BiSc3S6 (bismuth scandium sulfide) (P2_1/m, no. 11), (30-1)-oriented surface
functional: r²SCAN
surface energy: 0.5 J/m2

NiAlCrGeO6(0001) surface (R3, no. 146)
functional: r2SCAN+U
surface energy: 1.6 J/m2

wurtzite-stannite CZGeS(120) surface (Pmn2_1, no. 31)
functional: r²SCAN
surface energy: 0.3 J/m2

Ca2Tl3InN (P3m1), (0001) surface
functional: r2SCAN+rVV10
surface energy: 0.5 J/m2

La-Rh compound LaRh (P6_3/mmc, no. 194), (21-30)-oriented surface
functional: r²SCAN
remark: perhaps lowered by a distortion
surface energy: 0.5 J/m2

Ti-V-Tc compound TiV2Tc2 (I4/mmm, no. 139), (118)-oriented surface
functional: r²SCAN
surface energy: 3.2 J/m2

Ta3GaSi5 (C2), (100) surface
functional: r²SCAN
surface energy: 2.3 J/m2

Zn3BeTe4 (zinc beryllium telluride) (P6_3mc, no. 186), (11-20)-oriented surface
functional: r2SCAN+rVV10
surface energy: 0.4 J/m2

Ru2PtSn6 (P-3m1), (01-11) surface
functional: r²SCAN
surface energy: 0.8 J/m2

Y-Zr-Pb-Sn compound Y3Zr2PbSn2 (Cmcm, no. 63), (001)-oriented surface
functional: r²SCAN
surface energy: 1.2 J/m2

Ba8Hf3Ta4O24 (Cmmm), (100) surface
functional: r²SCAN
surface energy: 1.2 J/m2

Hf4C3N (Pm-3m), (100) surface
functional: r²SCAN
surface energy: 1.8 J/m2

Sc4Zr2Cu8Be12Zn3(112) surface (I4/mmm, no. 139)
functional: r²SCAN
surface energy: 2.0 J/m2

Li2H3IO6 (P63), (10-10) surface
functional: r2SCAN+rVV10
surface energy: 0.6 J/m2

CdBeSe2 (I-42d), (110) surface
functional: r2SCAN+rVV10
surface energy: 0.6 J/m2

K2PbSnBr2Cl4(1-10) surface (P1, no. 1)
functional: r2SCAN+rVV10
surface energy: 0.2 J/m2